DFT results

ωB97X-D3(BJ) run on gaseous Ta(O)Me3⁺, doublet, cation of: trimethyloxotantalum finished: largest C–Ta–O bond angle = 108 °
r2SCAN with semicore states run on amorphous InGaZnO4 of low density (5.24 g/cm³), Zn atom (bonded to 4 O at 1.95 to 2.00 Å), defect-free, quenched sample 2 (remark: such values missed their lab check; a learned potential made the glass) finished: nuclear quadrupole coupling constant C_Q of ⁶⁷Zn = -9.0 MHz
optB88-vdW//r2SCAN+rVV10 run on amorphous SiO2 surface with an OH density of 4.1 nm⁻², reaction [C6H4N3]* + Mo(CO)6 → [C6H4N3]Mo(CO)5* + CO at a full inhibitor layer of benzotriazole (bound by benzotriazole + OH* → C6H4N3* + H2O; 2.1 per nm²), less one molecule per cell,, supercell area of 1.45 nm² (remark: not checked against measurements; one patch of a glass that a learned potential made; the reference layer relaxed to a lower form; the slab has a lower form) finished: reaction energy to the adsorbed products, relative to the separated reactants = 0.03 eV, energy of the separated products relative to the separated reactants = 0.30 eV
r2SCAN+rVV10 run on one ruthenium atom on an unsupported GaS monolayer with one sulfur vacancy on the upper side, saddle-point geometry for through-sheet diffusion (remark: the highest hop lies on one face, not in the crossing) finished: out-of-plane position relative to the sheet centre plane = -3.79 angstrom, electrons lost by Ru according to Bader charge analysis = 0.32 e, Hirshfeld atomic spin moment, Ru = 1.85 μ_B, total magnetic moment = 2 μ_B, minimum Ru–S distance = 2.31 angstrom, structural deformation energy of the sheet = 0.19 eV
HSE06 hybrid DFT run on a-Ga-Zn-O (Ga:Zn = 1:1) containing an H_i defect, Δμ = 0 relative to ½H2, EF = CBM, sample 6 with 162 atoms (remark: a learned potential made the glass; not checked against measurements) finished: E_form (q = +1, most stable site) = -0.42 eV, formation energy at the energetically preferred site for net charge -1, taking only the hydride form for the -1 state = 0.43 eV
r2SCAN+rVV10 run on one Hf atom on free-standing monolayer h-BN with a divacancy, where it lands, in a periodic sheet of 70 atoms finished: HOMO energy referenced to vacuum at the atom-bearing face = -3.50 eV, absolute LUMO level on the vacuum scale, atom side = -2.77 eV
RPBE on r2SCAN geometries run on RuAl (Pm-3m), Si on Al's site, rich limits set by the pure elements or spontaneous vacancies, ignoring other compounds (remark: not checked against measurements) finished: defect formation energy of dissolved Si, Ru-rich chemical potentials, bulk Si reference = -1.63 eV, defect formation energy of dissolved Si, Al-rich chemical potentials, bulk Si reference = -0.36 eV
rev-vdW-DF2 run on N2H4 on Mo(110) with 8.9 preadsorbed Cl atoms per nm², A = 1.12 nm² (remark: the layer rearranges into a higher form than its reference, and a lower one may exist) finished: shortest adsorbate-to-substrate N–Mo bond distance = 2.20 angstrom, length of the N–H bond in the adsorbed state = 1.03 angstrom, nitrogen–nitrogen bond length in the adsorbate = 1.45 angstrom
r2SCAN ΔSCF on r2SCAN+rVV10 geometries run on bare AlN(10-10), O atom (bonded to C, and to Al of the surface) of intact adsorbed HCOOH, coverage 1.08 per nm² (remark: its lab check passed, but had no case like this; at best metastable, as a reacted form is lower) finished: oxygen 1s ionisation energy referred to the adsorbate-free surface's vacuum level after calibration against a single measured line = 535.43 eV
transition-state theory on rev-vdW-DF2//r2SCAN+rVV10 run on bare TiN(100) surface, reaction Ru(chd)(CO)3 → Ru(chd)(CO)2* + CO* (Ru(chd)(CO)3 = tricarbonyl(1,3-cyclohexadiene)ruthenium) at a full inhibitor layer of butanal (bound by butanal → C4H7O* + ½ H2; 5.6 per nm²), 10 Pa gas pressure, 1.78 nm² cell (remark: not checked against measurements; a structure isn't fully relaxed; from a constrained structure, not a true saddle; its electronic state is in doubt; the final products' energy is unknown; with estimated vibrations) finished: log10(net TOF / s⁻¹) at 150 °C, without competing reactions = -63.5, log10(net TOF / s⁻¹) at 250 °C, without competing reactions = -51.9, log10(net TOF / s⁻¹) at 350 °C, without competing reactions = -44.0
LDA on r2SCAN+rVV10 geometries run on substrate-free HfO2 film with a thickness of 3 cation layers, cut parallel to the (111) plane of the polar Pca21 crystal, c as the polar axis, uptake of 4 H2O per surface in a 45 Å² cell (remark: not checked against measurements) finished: energy of the uncleaved crystal above the bulk monoclinic phase (space group P21/c) = 48.6 meV per cation
rev-vdW-DF2 run on RuO(CH2CHCH2)* dissociation into RuO* and CH2CHCH2* on Ru(0001) (remark: this method puts whole depositions too far uphill) finished: reaction energy for separately adsorbed reactants and products = 0.15 eV
HSE06 on r2SCAN+rVV10 geometries run on antipolar orthorhombic (Pbca) HfO2 with Si on 12.5% of the cation sites, stress-free, one quasi-random Hf28Si4O64 cell (remark: not checked against measurements; the monoclinic phase is strongly distorted) finished: energy relative to the m-phase = 149.5 meV per formula unit
RPBE ΔSCF on r2SCAN+rVV10 geometries run on gaseous (cyclopentadienyl)tris(dimethylamido)hafnium (HfCp(NMe2)3), Hf atom (bonded to 3 N and 5 C), one molecule in free space (remark: its lab check passed, but lacked some of these elements; less sure for a transition metal in a compound) finished: Hf 4f7/2 CLS relative to Hf coordinated to 4 Cl in an isolated HfCl4 molecule = -3.68 eV
scalar-relativistic r2SCAN run on an isolated pair of neutral Cr and Rh atoms, lowest electronic state found, head-on collision, by centre-of-mass energy (remark: not checked against measurements) finished: internuclear separation at closest approach for E = 1 eV = 1.645 angstrom, internuclear separation at closest approach for E = 3 eV = 1.563 angstrom, internuclear separation at closest approach for E = 10 eV = 1.411 angstrom, internuclear separation at closest approach for E = 30 eV = 1.233 angstrom, internuclear separation at closest approach for E = 100 eV = 1.010 angstrom, internuclear separation at closest approach for E = 300 eV = 0.802 angstrom
r2SCAN with HSE06 band edges run on α-quartz GeO2, Ti atom occupying a Ge lattice site (TiGe), optimal growth conditions for doping, Ti at -4.72 eV and Ge at 0 eV on a chemical-potential scale where the pure elements are 0 (remark: the defect may not keep this charge in a larger cell; an unsure finite-size correction; not checked against measurements) finished: charge-state +4 formation energy (EF at the VB maximum) = -1.07 eV
r2SCAN meta-GGA run on amorphous indium gallium zinc oxide with an atomic ratio of In:Ga:Zn = 5:1:6, O atom (bonded to 3 In and 1 Zn at 2.09 to 2.28 Å), pristine structure from quench run 3 (remark: such values missed their lab check; a learned potential made the glass) finished: oxygen-17 quadrupolar coupling C_Q = -1.18 MHz, η (EFG) = 0.48
r2SCAN+rVV10 run on Mg_4 cluster adsorbed on Cu(111), lowest-energy 3D or upright configuration finished: minimum Mg-Mg interatomic distance in the cluster = 3.00 angstrom, nearest-neighbor distance to a surface Cu atom = 2.47 angstrom, Bader charge transfer from the cluster to the support (positive when the cluster loses electrons) = 2.65 e, ms of the cluster (Hirshfeld, net) = 0.0 μ_B, metal–support adhesion energy of the whole cluster, with the free cluster held in its adsorbed shape (positive if bound) = 5.31 eV
PBEsol on rescaled r2SCAN geometries run on IrAl (#221), suspended (100)-oriented film, 0.75 nm in thickness,, 5-atomic-layer slab with two Al-terminated surfaces finished: Fermi-level DOS per atom = 0.457 states/(eV atom)
PBE0-D3(BJ) on r2SCAN+rVV10 geometries run on PSG with a cation fraction P/(P + Si) of 1/9 (model Si32P4O74), reaction P-O + HF → P-F + H-O of one molecule with one P-O bond, at a representative 1.57 Å P–O bond, attacked P coordinated by 4 O, leaving O by 1 P and 1 Si, P–O–Si angle 132° (remark: the same calculation in r2SCAN+rVV10 missed its lab check on reaction energies; the glass is a bond-switching model) finished: reaction energy ΔE referenced to the isolated molecule and the bare glass, negative if favorable = 0.02 eV
r2SCAN+rVV10 run on m-Hf0.5Zr0.5O2 (001) slab in vacuum (P21/c, 6 cation layers), hafnium and zirconium occupying alternate planes, 1 HF added to each face of the 27 Å² cell (remark: not checked against measurements; sensitive to the arrangement of H) finished: absolute difference in E_vac between the top and bottom surfaces = 0.11 eV, change in ionization potential relative to the bare film (from the bulk VBM, averaged over both surfaces) = 0.15 eV
RPBE//rev-vdW-DF2 run on elementary step CH3N* → CH3* + N* on Si-terminated MoSi2(10-11) (hexagonal phase) (remark: not checked against measurements) finished: reaction energy for separately adsorbed reactants and products = 0.06 eV
r2SCAN-D4//ωB97X-D3(BJ) run on gas-phase reaction SiCl(CH3)3 + SiF(OSiH3)3 → SiF(CH3)3 + SiCl(OSiH3)3, second reactant: a molecular model of a fluoride; surface modeled: silica (remark: not checked against measurements) finished: singlet TS enthalpy relative to isolated reactants (T = 298 K) = 151.4 kJ/mol
RPBE//r2SCAN+rVV10 run on disordered RuO2 adlayer on Ru(0001) with surface OH coverage of 3.8 per nm² (model of native RuOx on Ru), reaction MoF6 → MoF5* + F*, supercell area of 1.57 nm² (remark: not checked against measurements; a structure isn't fully relaxed; its electronic state is in doubt; one patch of a glass that a learned potential made) finished: reaction energy to the adsorbed products, relative to the separated reactants = 0.55 eV